First-principles data

Crystal  System  Method  Remark  Isotropic hyperfine constant a$_{iso}$ of ¹³⁹La [MHz]  Anisotropic HF constant b of ¹³⁹La (defined by A∥ = a + 2b) [MHz]
A-type La$_{2}$O$_{3}$  Sb substitutional on La ($\mathrm{Sb_{La}}$), charge -1, spin 1/2, about Cs symmetry, nucleus: La with 7 O at 2.34 to 2.77 Å, 4.03 Å from the atom with the most spin, mean of 2 alike  HSE06  this charge is never the stable one; the isotropic part lacks core polarization  21.5  2.98